Simulation summary

Tin at the antimony position (next to 1 Ga and 3 In) in Ga2InAsSb2 in P3m1 (1 in every 8 substituted) was studied in DFT-PBE, where its mean density of states in a window of roughly ±0.4 eV centred on EF equals 0.132 states/eV per atom.
Within PET-OMat-S (machine-learned potential), arsenic at the germanium position (next to 4 Si) in SiGe in P-3m1 (1 in every 16 substituted) is found to have a ΔE_sub of 0.20 eV.
the (100) orthorhombic Cu2GeSe3 surface (d_slab = 4.0 Å) was studied in SevenNet-l3i5 (machine-learned potential), where its surface energy per unit area equals 0.23 J m-2.
Within optB88-vdW, Br substituting for Te (site 1 of 4) in WMo3S4Te4 in P3m1 (1 in 12) (remark: doubtful: it includes the strain energy of another functional's geometry) is found to have a ΔE_sub of 0.30 eV.